DFT results

formula & space group & case & functional & remark & result \\
\hline
MnFe3Pt2Al6 & I4mm & - & PET-OMat-S (machine-learned potential) & - & transverse speed of sound in a polycrystal 2.957 km/s; elastic Debye temperature 420.8 K \\
MgAgPdZn & Pmmm & - & PET-OMat-S (machine-learned potential) & doubtful: the cell and its end members may not have kept one structure & energy of mixing from MgAg2Zn and MgPd2Zn in the P4/mmm structure 11.54 meV/atom \\
Fe3PtPdNi3 & P4mm & - & r2SCAN meta-GGA & - & lattice constant a 3.649 Å; lattice constant c 7.447 Å \\
Zr4V3Fe3W2 & R-3m & - & BEEF-vdW & doubtful: it includes the strain energy of another functional's geometry & energy of formation -0.1 eV per atom \\
CaFeCoC2 & I-4m2 & Zr substitutional on Ca, substitution level 1/5 & r2SCAN meta-GGA & - & density of states within about 0.4 eV of the Fermi level 0.416 states/eV per atom \\
Ca5InSi2 & Fmmm & neutral native Si interstitial, 32-atom simulation cell & WC & - & density of states within about 0.4 eV of the Fermi level 0.551 states/eV per atom \\
PdNiF2(11-20) slab & R-3m & 8.6 Å thick film & HSE06 hybrid DFT & - & largest spin moment on one atom 1.763 μB \\
orthorhombic ruthenium diboride(1 1 0) slab & - & 4.9 Å thick film & GGA-PBEsol & - & surface energy 2.5 J/m² \\
RuPt5(1 1 0) slab & P4/mmm & 3.9 Å thick film & HSEsol & doubtful: it includes the strain energy of another functional's geometry & surface energy 2.5 J/m² \\
ZrSnS3Se & Pmn21 & two-dimensional structure, 1 layer thick & r²SCAN+D3(BJ) & doubtful & ionization potential 6.6 eV \\
SrAgVTe3 & P21/m & neutral V vacancy, 24-atom cell & HSE06 hybrid DFT & - & density of states within about 0.4 eV of the Fermi level 0.344 states/eV per atom; spin polarisation near the Fermi level 24.05 %; net spin moment of the cell 3.933 μB; largest spin moment on one atom 2.211 μB \\
Ag2MnCr2S6(0 1 0) slab & C2/m & 10.2 Å thick film & HSE06 hybrid DFT & - & calculated band gap 1.0 eV \\
MgAc2O4 & I4/mmm & - & GGA-PBEsol & - & elastic Debye temperature 405.6 K \\
Al7P4As3 & Cm & - & HSE06 hybrid DFT & - & lattice constant a 17.14 Å; lattice constant b 3.934 Å; lattice constant c 9.633 Å \\
CuBSe2(0 1 0) slab & Pna21 & 11.0 Å thick film & GGA-PBEsol & - & surface energy 0.3 J/m² \\
Ga2Al3BAs6 & Pm & Si substitutional on Ga (site 2 of 2), substitution level 1/4 & r2SCAN meta-GGA & - & calculated widest gap near the Fermi level 0.861 eV; calculated gap between filled and empty levels 0.000 eV \\
Ti2Si3Nb2C7 & Cm & Ta substituting for Nb (site 2 of 2), 1 in 6 & r²SCAN+SOC & doubtful: it includes the strain energy of another functional's geometry & substitution energy -0.2 eV \\
YGa3Al2(11-20) slab & P-3m1 & 4.5 Å thick film & r2SCAN meta-GGA & doubtful & density of states within about 0.2 eV of the Fermi level 0.579 states/eV per atom \\
SrTcO3 & C2/m & - & MACE-MPA-0 (machine-learned potential) & - & volume 16 Å³ per atom \\
orthorhombic bismuth manganite(0 0 1) slab & - & 8.1 Å thick film & r²SCAN+rVV10 & - & density of states within about 0.2 eV of the Fermi level 0.071 states/eV per atom; spin polarisation near the Fermi level 100 %; largest spin moment on one atom 3.419 μB \\
Bi8S9O3 & P1 & - & BLYP+D3(BJ) & - & mean electron mass 0.50 electron masses \\
Ba2Pd6SiAs & R-3m & - & SCAN+rVV10 & - & density of states within about 0.4 eV of the Fermi level 0.338 states/eV per atom \\
barium iron tantalate & Fm-3m & Ni substitutional on Fe, substitution level 1/4 & r2SCAN meta-GGA & not the ground state; doubtful: the k-mesh, or the interpolation on it, may be too coarse & mean distance from the doped site to its 6 nearest neighbours 2.046 Å \\
AgNCO & R-3 & Fe substitutional on Ag, substitution level 1/6 & PBEsol+U & - & net spin moment of the cell 3 μB; largest spin moment on one atom 3.070 μB \\